Simulation summary

Si(100)-(2×1), with one H on each dimer atom, then modified (H replaced by I: 3.4 per nm²), recoil ejection of SiI from the surface, kick along the outward normal to the group SiI as a whole, which has 3 Si-Si bonds to the surface and whose Si lies 2.27 Å below the highest atom, 1.18 nm² cell at 0 K, one trajectory after a recoil of 31.27 eV, the departing fragment being the kicked atoms with any ligands that hung on them, less any that have broken away | r2SCAN molecular dynamics | inward force on the departing fragment at 62.62 fs: 1.60 eV/Å | inward force on the departing fragment at 72.15 fs: 1.30 eV/Å | inward force on the departing fragment at 140.83 fs: 0.23 eV/Å